{"compound": "the reaction AlH3(N(CH3)3)* → AlH2(N(CH3)3)* + H* on Al/Sc-terminated Al3Sc(111) precovered with 5.2 I per nm²", "system": "1.16 nm² cell", "method": "RPBE//rev-vdW-DF2", "energy of the activated complex relative to the reactant in the gas phase [eV]": 0.28}
{"compound": "reaction Ir(acac)(CO)2* → Ir(CH3C(O)CC(CH3)O)(CO)2* + H* on Ir(211) precovered with 1.6 acac per nm²", "system": "1.82 nm² cell, acac: acetylacetonate", "method": "rev-vdW-DF2", "remark": "this method missed its lab check on clean surfaces' barriers; the layer has a lower arrangement that the search missed; the layer rearranges into a higher form than its reference, and a lower one may exist; the search may have missed a lower arrangement of the layer", "energy of the activated complex relative to the reactant in the gas phase [eV]": -2.99, "transition-state destabilisation relative to the clean surface, both energies referenced to the gas (positive = less stable) [eV]": 0.33}